With transition-state theory on ωB97M-V//r2SCAN+rVV10, we obtain for the reaction N-H* + Hf(MeCp)2Me(OMe) → N-Hf(MeCp)2(OMe)* + CH4 (Hf(MeCp)2Me(OMe) = methoxo(methyl)bis(methylcyclopentadienyl)hafnium) at a full inhibitor layer of acetic acid (bound by AcOH + NH2* → C2H3O2* + NH3; 4.3 per nm²) on amorphous Si₃N₄ film surface with NH₂ and NH site densities of 4.3 and 4.3 nm⁻², respectively (1.16 nm² supercell, gas pressure 10 Pa) (remark: not checked against measurements; a spectator ligand has slipped on or left its metal; its edge-sharing tetrahedra may be unusually reactive; one patch of a glass that a learned potential made; the slab has a lower form; with estimated vibrations) a base-10 logarithm of the unimolecular rate constant from the adsorbed state in s⁻¹ at 250 °C of -15.6.

Calculations on the reaction MoO2Br* + H2 → MoHOBr(OH)* on a-SiO₂ (4.1 OH/nm²) bearing O-MoO₂Br* from O-H* + MoO₂Br₂ → O-MoO₂Br* + HBr (1.45 nm² supercell, gas pressure 10 Pa) with transition-state theory on rev-vdW-DF2//r2SCAN+rVV10 (remark: not checked against measurements; a lower path may exist; one patch of a glass that a learned potential made; the slab has a lower form; with estimated vibrations) yield a base-10 logarithm of the unimolecular rate constant from the adsorbed state in s⁻¹ at 250 °C of -3.7.

Calculations on the reaction Mo(CO)6 → Mo(CO)5* + CO at a full inhibitor layer of ethanethiol (bound by EtSH + OH* → C2H5S* + H2O; 4.5 per nm²) on non-crystalline Al₂O₃ with 7.2 surface OH groups per square nanometer (1.11 nm² supercell, gas pressure 10 Pa) with transition-state theory on rev-vdW-DF2//r2SCAN+rVV10 (remark: not checked against measurements; from a constrained structure, not a true saddle; one patch of a glass that a learned potential made; the slab has a lower form; with estimated vibrations) yield a base-10 logarithm of the unimolecular rate constant from the adsorbed state in s⁻¹ at 250 °C of -14.7.

Calculations on the reaction C5H13O2Si* + H2O → C5H14O3Si + H* at a full inhibitor layer of trimethoxy(propyl)silane (bound by Si(nPr)(OMe)3 + H* → SiC5H13O2* + CH4O; 2.5 per nm²) on non-crystalline HfO₂ with 6.7 surface OH groups per square nanometer (1.19 nm² supercell, gas pressure 10 Pa) with transition-state theory on optB88-vdW//r2SCAN+rVV10 (remark: r2SCAN+rVV10 missed its lab check on layers' densities and losses; a higher saddle may lie on the way; one patch of a glass that a learned potential made; with estimated vibrations) yield a base-10 logarithm of the unimolecular rate constant from the adsorbed state in s⁻¹ at 250 °C of -1.6.